First-principles data

- ordered HfSn0.5Si0.5O4 [I-4m2, tetragonal], +2% (100) biaxial strain: LDA calculated smallest direct gap 2.914 eV
- TiSnPb2O6 [P4/mmm, tetragonal], pressure: 12 GPa: HSE06 calculated smallest direct gap 3.770 eV